Calculated properties

Q: What does one-shot HSE06 on r2SCAN+rVV10 orbitals and geometries give for a free-standing (100) film of 8 cation layers cut from tetragonal (P42/nmc) HfO2 (indexed on a 3.6 × 3.6 × 5.2 Å cell, with 3 HCl taken up on each face per 37 Å² cell) (remark: not checked against measurements)?
A: The surface formation energy (mean of both faces, relative to the crystal and free HCl at 0 K) is -0.25 J/m^2, the excess energy over the bulk monoclinic (P21/c) polymorph and free HCl molecules at 0 K is 84.7 meV per cation and the ΔE_bulk of the parent phase relative to the m-phase (P21/c) is 155.5 meV per cation.

Task: estimate the harmonic transition-state theory on r2SCAN+rVV10//rev-vdW-DF2 result for the reaction RhH(CO)* → Rh(CO)* + H* on Rh(111) (remark: the same calculation in rev-vdW-DF2 missed its lab check on barriers; the slab's lower magnetic state isn't used).
Answer: 200 °C forward rate constant, log10(k/s⁻¹) 10.4, 300 °C forward rate constant, log10(k/s⁻¹) 11.0, 400 °C forward rate constant, log10(k/s⁻¹) 11.4 and log10 of the site-normalized backward rate constant in s⁻¹ at unit coverages, 300 °C 11.3